DFT results

Mg3Ag2In [P4/mmm, #123]
functional: r²SCAN
CIELAB lightness L*: 94
colour parameter a*: -1
CIE 1976 b* coordinate: 4
metric chroma C*ab: 4

Ca2Zn3 [Immm]
functional: r²SCAN
CIELAB lightness L*: 86
colour parameter a*: 0.00
CIE 1976 b* coordinate: 9
metric chroma C*ab: 9

Y3Mg3RhCuAu [P-6, #174]
functional: r²SCAN
CIELAB lightness L*: 82
colour parameter a*: 1
CIE 1976 b* coordinate: 5
metric chroma C*ab: 5

Ag2ZnGaS4 [I-4, #82]
functional: r²SCAN
CIELAB lightness L*: 41
colour parameter a*: 0.00
CIE 1976 b* coordinate: -9
metric chroma C*ab: 9

ScNbSb [I4/mmm, #139]
functional: r²SCAN
CIELAB lightness L*: 78
colour parameter a*: 1
CIE 1976 b* coordinate: 10
metric chroma C*ab: 10

Cu3Au3Zn2 [Immm, #71]
functional: r²SCAN
CIELAB lightness L*: 88
colour parameter a*: 6
CIE 1976 b* coordinate: 18
metric chroma C*ab: 19

ScMgPd2 [P4/mmm]
functional: r²SCAN
CIELAB lightness L*: 78
colour parameter a*: -1
CIE 1976 b* coordinate: 16
metric chroma C*ab: 16

LaY4S6 [Cmcm, #63]
functional: r²SCAN
CIELAB lightness L*: 48
colour parameter a*: 30
CIE 1976 b* coordinate: 12
metric chroma C*ab: 33

Ba2CaYTe4 [P2/m, #10]
functional: r2SCAN+rVV10
CIELAB lightness L*: 48
colour parameter a*: 0.00
CIE 1976 b* coordinate: -14
metric chroma C*ab: 14

zirconium sulfocarbide (Zr2CS) [R3m, #160]
functional: r²SCAN
CIELAB lightness L*: 70
colour parameter a*: 2
CIE 1976 b* coordinate: 7
metric chroma C*ab: 8

Nb3NiRu2 [Cmmm, #65]
functional: r²SCAN
CIELAB lightness L*: 80
colour parameter a*: 1
CIE 1976 b* coordinate: 0.00
metric chroma C*ab: 1

YbMgGa4 [P-6m2]
functional: r²SCAN
CIELAB lightness L*: 83
colour parameter a*: -3
CIE 1976 b* coordinate: -5
metric chroma C*ab: 5

Ca4PtCu [C2/c, #15]
functional: r²SCAN
CIELAB lightness L*: 86
colour parameter a*: -5
CIE 1976 b* coordinate: 16
metric chroma C*ab: 17

Y6Sb2Te3S [C2/m]
functional: r2SCAN+rVV10
CIELAB lightness L*: 58
colour parameter a*: 1
CIE 1976 b* coordinate: -6
metric chroma C*ab: 6

C15 MgCu2
functional: r²SCAN
CIELAB lightness L*: 90
colour parameter a*: -2
CIE 1976 b* coordinate: 10
metric chroma C*ab: 10

ZrAgB [R3m]
functional: r²SCAN
CIELAB lightness L*: 79
colour parameter a*: 5
CIE 1976 b* coordinate: 6
metric chroma C*ab: 7

NbPd6Au [P4/mmm, #123]
functional: r²SCAN
CIELAB lightness L*: 85
colour parameter a*: -1
CIE 1976 b* coordinate: 3
metric chroma C*ab: 3

MoGaAl4 [P6_322, #182]
functional: r²SCAN
CIELAB lightness L*: 81
colour parameter a*: -2
CIE 1976 b* coordinate: 2
metric chroma C*ab: 2

ScZn2Ga [P4/mmm, #123]
functional: r²SCAN
CIELAB lightness L*: 79
colour parameter a*: 0.00
CIE 1976 b* coordinate: -4
metric chroma C*ab: 4

Sc2MoRh5B2 [P4/mbm, #127]
functional: r²SCAN
CIELAB lightness L*: 76
colour parameter a*: 1
CIE 1976 b* coordinate: -3
metric chroma C*ab: 3

Ti6FeCo [I4/mmm]
functional: r²SCAN
CIELAB lightness L*: 78
colour parameter a*: 0.00
CIE 1976 b* coordinate: 2
metric chroma C*ab: 2

HfTi2Ir3 [P4/mmm, #123]
functional: r²SCAN
CIELAB lightness L*: 79
colour parameter a*: -1
CIE 1976 b* coordinate: 3
metric chroma C*ab: 4

Nb2Rh9Zn [P4/mmm]
functional: r²SCAN
CIELAB lightness L*: 84
colour parameter a*: 2
CIE 1976 b* coordinate: -2
metric chroma C*ab: 3

Ca3Mg2Sn4 [C2/m, #12]
functional: r²SCAN
CIELAB lightness L*: 78
colour parameter a*: -1
CIE 1976 b* coordinate: -1
metric chroma C*ab: 1

Mg3Ag7Ga2 [I4/mmm, #139]
functional: r²SCAN
CIELAB lightness L*: 89
colour parameter a*: -1
CIE 1976 b* coordinate: 6
metric chroma C*ab: 6

B2 PdZn
functional: r²SCAN
CIELAB lightness L*: 77
colour parameter a*: 7
CIE 1976 b* coordinate: 4
metric chroma C*ab: 8

La3Ni9Si2 [Immm, #71]
functional: r²SCAN
CIELAB lightness L*: 80
colour parameter a*: -1
CIE 1976 b* coordinate: 5
metric chroma C*ab: 6

La2MgPd3Zn4 [P-4m2, #115]
functional: r²SCAN
CIELAB lightness L*: 81
colour parameter a*: 2
CIE 1976 b* coordinate: 9
metric chroma C*ab: 10

Sc2Ru3Sn [Cmmm, #65]
functional: r²SCAN
CIELAB lightness L*: 72
colour parameter a*: -1
CIE 1976 b* coordinate: 0.00
metric chroma C*ab: 1

PaSe5 [Cmcm]
functional: r2SCAN+rVV10
CIELAB lightness L*: 62
colour parameter a*: 0.00
CIE 1976 b* coordinate: -5
metric chroma C*ab: 5

TiPtCuZn [F-43m]
functional: r²SCAN
CIELAB lightness L*: 77
colour parameter a*: -5
CIE 1976 b* coordinate: 10
metric chroma C*ab: 12

Y12Ni6Te [Im-3, #204]
functional: r²SCAN
CIELAB lightness L*: 75
colour parameter a*: 0.00
CIE 1976 b* coordinate: -3
metric chroma C*ab: 3